{"compound": "Rb2USe2Br2", "space_group": "I4/mmm, no. 139", "method": "r²SCAN+rVV10", "electron effective mass m* [m_e]": 3.70}
{"compound": "C6H4O2NBr", "space_group": "P-1, no. 2", "method": "r²SCAN+rVV10", "electron effective mass m* [m_e]": 3.60}
{"compound": "Mg3(AsO4)2", "space_group": "Cmce", "method": "r2SCAN", "electron effective mass m* [m_e]": 0.42}
{"compound": "NaCu2ZrCl8", "space_group": "P-1", "method": "r²SCAN+rVV10", "electron effective mass m* [m_e]": 5.20}